First-principles data

orthorhombic AlIn₂BP₄ [Amm2] by TPSSh => calculated electronic band gap 0.89 eV
InAlSe2Te [Cm], +1.6% biaxial strain in the (001) plane by DFT (LDA) => calculated electronic band gap 0.00 eV
trigonal ordered Mg₀.₅Hg₀.₅S₀.₂₅Se₀.₇₅ [P3m1], -1% biaxial strain in the (10-10) plane by DFT-PBEsol (remark: doubtful: the gap is so narrow that the bands may be crossed or inverted) => calculated electronic band gap 0.06 eV
trigonal ordered Mg₀.₂₅Cd₀.₂₅Zn₀.₅S [P3m1] by B3PW91 => calculated electronic band gap 3.15 eV